| crystal | case | method | remark | Δ_rG at 25 °C and gas partial pressures of 1 bar each [eV] | Δ_rG at 400 °C and gas partial pressures of 1 bar each [eV] | Δ_rG at 900 °C and gas partial pressures of 1 bar each [eV] |
|---|---|---|---|---|---|---|
| amorphous SiOCN network in which 11% of the atoms are hydrogen (simulation cell Si₄₀O₄₀N₁₈C₁₀H₁₄) | reaction Si-N + H2O → Si-OH + H-N of one molecule with one Si-N bond, at one 1.75 Å bond picked for a low product, with the attacked Si bonded to 2 O and 2 N, and the leaving N to 3 Si at angles of 125° and 126° to the bond | r2SCAN+rVV10 | this method missed its lab check on reaction energies; the glass is a bond-switching model | -1.05 | -0.46 | 0.29 |